Calculated properties

| crystal | space group | theory | density [g/cm³] | energy above competing phases [meV/atom] | cohesive energy [eV/atom] |
|---|---|---|---|---|---|
| Lu2SnTe4 | Pnma, orthorhombic | r²SCAN+rVV10 | 7.26 | 39 | 4.39 |
| RuZn2H6 | Fm-3m, cubic | r2SCAN | 5.87 | 110 | 2.54 |